Calculated properties

HSE06 with spin-orbit coupling run on PbThO3 (Pm-3m) finished: Eg,dir − Eg (HSE06+SOC) = 0.11 eV, decrease in the HSE06 bandgap on including SOC = 0.97 eV